First-principles data

| compound | symmetry | system | method | result |
|---|---|---|---|---|
| trigonal LaYO3 | #164 | (11-20)-oriented surface, 7.6 Å slab | PBE | valence band maximum below the vacuum level 3.85 eV |
| Pd2TeSe | P-6m2 | - | PET-OMat-S (machine-learned potential) | volume 20.5 Å^3/atom |